- Pd3Cu2 [P4/mmm], (001)-oriented surface, 9.0 Å thin film: HSEsol (remark: doubtful) D(E) averaged from about 0.2 eV below to about 0.2 eV above EF 0.365 states/eV per atom
- LaAgO [P4/nmm]: MACE-MPA-0 (machine-learned potential) incompressibility 53 GPa
- Sn5Te6 [C2/m], I atom occupying a Te lattice site (site 1 of 2), site fraction 1/18: PBEsol D(E) averaged from about 0.4 eV below to about 0.4 eV above EF 0.469 states/eV per atom
- RhCoPt2 [R-3m], (11-20)-oriented surface, 9.4 Å thin film: LDA magnetic moment per atom 0.58 μB/atom